First-principles data

At the rMS-RPBEl level, rhombohedral W5Ta2 in R-3m shows a density of states within about 0.2 eV of the Fermi level of 0.371 states/eV per atom.
According to HSE06+D3(BJ), monoclinic Mo2TaS3Se3 in Cm (remark: doubtful: it includes the strain energy of another functional's geometry) has an energy of formation of -1.0 eV/atom.
At the r²SCAN+D3(BJ) level, the (100) surface of orthorhombic ZnHg2O3 in Cmc21 (5.3 Å thick film) shows a calculated smallest direct gap of 2.147 eV.
At the DFT-r2SCAN level, the (100) surface of tetragonal EuFCl in P4/nmm (8.0 Å thick film) shows an ionization energy of 2.2 eV.
Experiment gives bulk AuAl (phase not stated) a band gap of 0 eV (metallic, no gap). At the HSE03+SOC level, the (101) surface of AuAl in I4/mcm (10.5 Å film) shows a calculated band gap of 0.0 eV.
According to DFT-r2SCAN, a neutral H interstitial in LiCaUF8 in I-4 (33-atom cell) has a net spin moment of the cell of 4 μB and a largest spin moment on one atom of 1.294 μB.
At the WC level, Al substituting for Si in Co3Si2 in P-3m1 (1 in 12) (remark: doubtful: it includes the strain energy of another functional's geometry) shows a substitution energy of 1.0 eV.
According to optB88-vdW, rhombohedral NiPSe3 (nickel phosphorus triselenide) in R-3 (remark: not the ground state) has a net moment of 0.3 μB/atom.
At the DFT-r2SCAN level, the (10-11) surface of rhombohedral Mo2V3Nb2 in R-3m (3.7 Å thick film) shows a surface energy of 2.7 J/m2.
According to DFT-PBEsol, Ga_Au in tetragonal SnAuPt6 in P4/mmm (1 out of 4) has a substitution energy of -2.0 eV.
At the N12 level, Hg_In in 3R-silver indium oxide (1 out of 7) (remark: doubtful) shows a net spin moment of the cell of 1 μB.
According to HISS, Hf3Zr3MnSn2 in P31m has a density of states within about 0.4 eV of the Fermi level of 0.688 states/eV per atom.
At the SevenNet-l3i5 (machine-learned potential) level, a neutral In-on-Zn antisite in SrRhZnIn in R3m (32-atom cell, from the pure elements) shows a defect formation energy of 0.0 eV.
At the PET-OMAD-S (machine-learned potential) level, rhombohedral Lu3Te2SeH3 in R32 shows a volume of 17 Å³/atom.
According to DFT-PBEsol, orthorhombic Cu3VO6 in Cmc21 has an elastic Debye temperature of 354.5 K.
At the rVV10 level, a sheet of SbP in P-1 (2 layers) shows a cleavage energy of 0.5 J/m2.
At the DFT-PBEsol level, Hf_Al in chalcopyrite copper aluminium disulphide (1 out of 10) shows a net spin moment of the cell of 1 μB and a largest spin moment on one atom of 0.380 μB.
According to r²SCAN+D3(BJ), As_Te (site 4 of 6) in triclinic BiSc2SbTe6 in P1 (1 out of 18) has a net spin moment of the cell of 1 μB and a largest spin moment on one atom of 0.407 μB.
According to DFT-r2SCAN, the (100) surface of TlSe-type In0.5Ga0.5Se in I4/mcm (4.0 Å thick film) has a mean distance to the nearest neighbour of 2.574 Å, a distance between the film's outermost nuclei of 2.577 Å and a shortest distance between two atoms of 2.420 Å.
At the EV93 level, the (001) surface of monoclinic Cd3O2Cl2 in P21/c (11.9 Å thick film) shows a calculated band gap of 1.9 eV.
According to DFT-r2SCAN, the (001) surface of monoclinic InCuAu3 in P21/c (4.2 Å thick film) has a surface energy of 0.9 J/m2.
At the Stillinger-Weber (force field) level, orthorhombic Zn3CdSeS2Te in Imm2 shows a bulk modulus of 76 GPa.
At the DFT-r2SCAN level, monoclinic BiRuAs in P21/c shows an energy of formation of -0.1 eV/atom.
According to DFT-PBEsol, Ta5Sb4 in I4/m has a density of states within about 0.4 eV of the Fermi level of 0.388 states/eV per atom.